Crystal & System & Functional & Remark & Result \\
\hline
interstitial O at the Si-terminated CoSi2(111)–N-terminated WC-type TaN(0001) coincidence boundary & preferred site, area per solute 0.86 nm², surface cell ratio 7:12, relative rotation 10.9°, residual TaN strain -2.2% / -2.2% & r²SCAN & an idealized interface, with no sites tried inside the TaN; a lower structure may exist; the clean interface may be only metastable & shortest O-Si distance from the solute 1.85 Å; shortest O-Co distance from the solute 1.96 Å; Bader charge of the O solute -1.70 e; Voronoi volume of the O solute 10.2 Å³ \\
O in an interstitial site at the commensurate WSi2(110)/TiN(111) interface, WSi2 in its tetragonal form and TiN with N termination & preferred site, area per solute 0.71 nm², surface cell ratio 4:9, relative rotation 0.2°, residual TiN strain 1.2% / 0.4% & r²SCAN & an idealized interface, with no sites tried inside the TiN & shortest O-Si distance from the solute 1.70 Å; shortest O-W distance from the solute 2.27 Å; Bader charge of the O solute -1.61 e; Voronoi volume of the O solute 12.5 Å³ \\